| formula | case | method | remark | net Ru growth per cycle (400 °C) [atoms/nm²] |
|---|---|---|---|---|
| thermal atomic layer deposition of Ru on Ru(0001) using RuF₅, NH₃ and H₂, pulsed in that order | doses: 10 Pa for 2 s then 100 Pa for 10 s then 100 Pa for 10 s, with 5 s purges | a mean-field microkinetic model on RPBE//rev-vdW-DF2 (worse than guessing on published processes) | this model missed its lab check; etching; that may be false, as this functional puts deposition too far uphill; etching may be this functional's error | -0.39 |